First-principles data

| Compound | Symmetry | System | Theory | Theoretical band gap [eV] | lab value |
|---|---|---|---|---|---|
| Ta5ZrC6(1 0 0) surface | C2/m, No. 12 | 14.4 Å thick layer | GGA-PBE | 0.00 | - |
| Hf3S4Se2 | C2/m, No. 12 | freestanding sheet, 2 layers thick | HSE06@PBE | 1.57 | - |
| SiGe(1 0 0) surface | Ama2, No. 40 | 3.9 Å film with H-terminated surfaces | GLLB-SC | 3.14 | Si0.5Ge0.5 (alloy, amorphous): optical gap = 1.43 eV (film, hydrogenated a-Si,Ge:H, about 50 at.% Ge, magnetron sputtered, Tauc plot) |
| FeMnGe2(0 0 1) surface | P2_1, No. 4 | 14.1 Å thick layer | GGA-PBE | 0.00 | - |
| InBi2SbTe6 | Cm, No. 8 | - | r2SCAN+rVV10 | 0.00 | - |
| D019 SnTi3(0001) surface | - | 9.4 Å thick layer | DFT-LDA | 0.00 | - |
| BiIn2Ag3O6(0 1 0) surface | C2/m, No. 12 | 5.1 Å thick layer | vdW-DF-cx | 1.16 | - |
| Al2In2PAs3(0 1 0) surface | Cm, No. 8 | 4.1 Å thick layer | PBE0@PBE | 3.10 | - |